At the r²SCAN+U and HSE06 level, Ca<sub>4</sub>Mn<sub>3</sub>O<sub>3</sub>(BO<sub>3</sub>)<sub>3</sub>(CO<sub>3</sub>) (P6<sub>3</sub>) shows a largest longitudinal e of 0.32 C/m², a largest longitudinal d of 1.2 pC/N, a largest shear d of 1.0 pC/N, a size of hydrostatic d of 2.4 pC/N, a largest longitudinal g of 12.3 mV m/N and a largest thickness coupling k2 of 0.5 %.
At the r2SCAN level, MgBeSi<sub>2</sub>As<sub>4</sub> (I-4) shows a largest longitudinal e of 0.05 C/m², a largest longitudinal d of 0.4 pC/N, a largest shear d of 0.9 pC/N, a size of hydrostatic d of 0.0 pC/N, a largest longitudinal g of 4.4 mV m/N and a largest thickness coupling k2 of 0.0 %.
At the r²SCAN+rVV10 and r²SCAN level, Ba<sub>2</sub>ScInS<sub>5</sub> (Cmc2<sub>1</sub>) shows a largest longitudinal e of 0.26 C/m², a largest longitudinal d of 3.7 pC/N, a largest shear d of 5.8 pC/N, a size of hydrostatic d of 3.8 pC/N, a largest longitudinal g of 32.3 mV m/N and a largest thickness coupling k2 of 0.7 %.
At the r²SCAN+rVV10 and r²SCAN level, Ag<sub>2</sub>GeTe<sub>3</sub> (Cmc2<sub>1</sub>) shows a largest longitudinal e of 0.16 C/m², a largest longitudinal d of 1.9 pC/N, a largest shear d of 7.9 pC/N, a size of hydrostatic d of 2.5 pC/N, a largest longitudinal g of 12.8 mV m/N and a largest thickness coupling k2 of 0.2 %.
At the r2SCAN level, HgBeSe<sub>2</sub> (Pna2<sub>1</sub>) shows a largest longitudinal e of 0.15 C/m², a largest longitudinal d of 2.6 pC/N, a largest shear d of 6.1 pC/N, a size of hydrostatic d of 0.9 pC/N, a largest longitudinal g of 20.6 mV m/N and a largest thickness coupling k2 of 0.2 %.
At the r2SCAN level, Na<sub>3</sub>Ca<sub>3</sub>AlP<sub>4</sub> (P6<sub>3</sub>mc) shows a largest longitudinal e of 0.46 C/m², a largest longitudinal d of 6.4 pC/N, a largest shear d of 8.3 pC/N, a size of hydrostatic d of 0.5 pC/N, a largest longitudinal g of 47.5 mV m/N and a largest thickness coupling k2 of 1.7 %.
At the r2SCAN level, Hf<sub>3</sub>GeO<sub>8</sub> (P-43m) shows a largest longitudinal e of 0.94 C/m², a largest longitudinal d of 5.5 pC/N, a largest shear d of 9.5 pC/N, a size of hydrostatic d of 0.0 pC/N, a largest longitudinal g of 30.2 mV m/N and a largest thickness coupling k2 of 1.4 %.
According to r2SCAN, Nb<sub>2</sub>Ru<sub>3</sub>Ge<sub>2</sub> (R3m) has a largest longitudinal e of 0.53 C/m², a largest longitudinal d of 2.8 pC/N, a largest shear d of 5.4 pC/N, a size of hydrostatic d of 0.6 pC/N, a largest longitudinal g of 5.5 mV m/N and a largest thickness coupling k2 of 0.2 %.
According to r²SCAN+rVV10 and r²SCAN, GaSiAsTe (P3m1) has a largest longitudinal e of 0.14 C/m², a largest longitudinal d of 4.7 pC/N, a largest shear d of 9.3 pC/N, a size of hydrostatic d of 2.5 pC/N, a largest longitudinal g of 49.4 mV m/N and a largest thickness coupling k2 of 0.4 %.
According to r2SCAN, half-Heusler ScNiSb (F-43m) has a largest longitudinal e of 0.04 C/m², a largest longitudinal d of 0.3 pC/N, a largest shear d of 0.5 pC/N, a size of hydrostatic d of 0.0 pC/N, a largest longitudinal g of 1.6 mV m/N and a largest thickness coupling k2 of 0.0 %.
According to r2SCAN, MgHfIrAl (F-43m) has a largest longitudinal e of 1.40 C/m², a largest longitudinal d of 6.1 pC/N, a largest shear d of 10.6 pC/N, a size of hydrostatic d of 0.0 pC/N, a largest longitudinal g of 19.9 mV m/N and a largest thickness coupling k2 of 2.1 %.
According to r²SCAN+rVV10 and r²SCAN, ordered CdSe<sub>0.5</sub>S<sub>0.5</sub> (P-4m2) has a largest longitudinal e of 0.31 C/m², a largest longitudinal d of 7.0 pC/N, a largest shear d of 12.1 pC/N, a size of hydrostatic d of 0.0 pC/N, a largest longitudinal g of 80.3 mV m/N and a largest thickness coupling k2 of 1.3 %.
At the r2SCAN level, LiPN<sub>2</sub> (I-42d) shows a largest longitudinal e of 0.52 C/m², a largest longitudinal d of 2.3 pC/N, a largest shear d of 9.5 pC/N, a size of hydrostatic d of 0.0 pC/N, a largest longitudinal g of 28.5 mV m/N and a largest thickness coupling k2 of 0.9 %.
According to r2SCAN, Ga<sub>3</sub>VO<sub>7</sub> (R3m) has a largest longitudinal e of 0.55 C/m², a largest longitudinal d of 4.4 pC/N, a largest shear d of 8.0 pC/N, a size of hydrostatic d of 1.5 pC/N, a largest longitudinal g of 46.4 mV m/N and a largest thickness coupling k2 of 1.5 %.
According to r2SCAN, ZnAl<sub>2</sub>GeN<sub>4</sub> (I-42m) has a largest longitudinal e of 0.48 C/m², a largest longitudinal d of 1.4 pC/N, a largest shear d of 2.7 pC/N, a size of hydrostatic d of 0.0 pC/N, a largest longitudinal g of 18.0 mV m/N and a largest thickness coupling k2 of 0.7 %.
According to r2SCAN, Cu<sub>2</sub>ZnSiS<sub>4</sub> (Pc) has a largest longitudinal e of 0.19 C/m², a largest longitudinal d of 1.7 pC/N, a largest shear d of 2.7 pC/N, a size of hydrostatic d of 0.5 pC/N, a largest longitudinal g of 21.4 mV m/N and a largest thickness coupling k2 of 0.3 %.
At the r²SCAN+rVV10 and r²SCAN level, Ag<sub>2</sub>SnSe<sub>2</sub>S (Cmc2<sub>1</sub>) shows a largest longitudinal e of 0.20 C/m², a largest longitudinal d of 7.5 pC/N, a largest shear d of 15.9 pC/N, a size of hydrostatic d of 3.6 pC/N, a largest longitudinal g of 70.4 mV m/N and a largest thickness coupling k2 of 0.7 %.
According to r2SCAN, SrAlSiN<sub>3</sub> (P2<sub>1</sub>) has a largest longitudinal e of 0.60 C/m², a largest longitudinal d of 3.2 pC/N, a largest shear d of 7.4 pC/N, a size of hydrostatic d of 1.0 pC/N, a largest longitudinal g of 30.3 mV m/N and a largest thickness coupling k2 of 1.2 %.
At the r2SCAN level, SrCaGe<sub>2</sub>N<sub>4</sub> (I-4) shows a largest longitudinal e of 1.39 C/m², a largest longitudinal d of 16.1 pC/N, a largest shear d of 69.7 pC/N, a size of hydrostatic d of 0.0 pC/N, a largest longitudinal g of 93.6 mV m/N and a largest thickness coupling k2 of 6.5 %.
According to r2SCAN, TiTa(PO4)3 (R3c) has a largest longitudinal e of 0.07 C/m², a largest longitudinal d of 1.4 pC/N, a largest shear d of 1.4 pC/N, a size of hydrostatic d of 1.0 pC/N, a largest longitudinal g of 14.4 mV m/N and a largest thickness coupling k2 of 0.1 %.
At the r2SCAN level, BaSnGe<sub>3</sub>O<sub>9</sub> (P-6c2) shows a largest longitudinal e of 0.05 C/m², a largest longitudinal d of 0.6 pC/N, a largest shear d of 1.1 pC/N, a size of hydrostatic d of 0.0 pC/N, a largest longitudinal g of 7.9 mV m/N and a largest thickness coupling k2 of 0.0 %.
At the r2SCAN level, Li2PO2N (Cmc21) shows a largest longitudinal e of 0.90 C/m², a largest longitudinal d of 5.0 pC/N, a largest shear d of 6.6 pC/N, a size of hydrostatic d of 0.4 pC/N, a largest longitudinal g of 66.6 mV m/N and a largest thickness coupling k2 of 4.9 %.
According to r2SCAN, Sr<sub>5</sub>(BO<sub>3</sub>)<sub>3</sub>Br (C222<sub>1</sub>) has a largest longitudinal e of 0.28 C/m², a size of hydrostatic d of 0.0 pC/N, a largest thickness coupling k2 of 0.8 % and a largest clamped film e31f of 0.97 C/m².
At the r²SCAN+rVV10 and r²SCAN level, Ag2CdI4 (I-42m) shows a largest longitudinal e of 0.25 C/m², a largest longitudinal d of 16.5 pC/N, a largest shear d of 34.2 pC/N, a size of hydrostatic d of 0.0 pC/N, a largest longitudinal g of 261 mV m/N and a largest thickness coupling k2 of 3.8 %.